Computed values

one additional H atom incorporated in an amorphous Ru₃₇Ta₃₇N₂₆ matrix, mean of the per-cell values
functional: r²SCAN
remark: not checked against measurements; a learned potential made the glass
ZPE correction to the solution energy at the lowest-energy site, relative to gaseous H₂: 0.08 eV
zero-point shift in the permeation activation energy relative to H₂(g): 0.08 eV
zero-point vibrational energy correction to the activation energy of diffusion: 0.01 eV